We ran rev-vdW-DF2 on MoBr on the (110) surface of molybdenum (remark: some starts fell apart, so it may be short-lived) and found that its shortest bond from adsorbate Mo to surface Mo is 2.40 angstrom, its shortest adsorbate-to-substrate Br–Mo bond distance is 2.65 angstrom and its Mo–Br bond length in the adsorbate is 2.66 angstrom.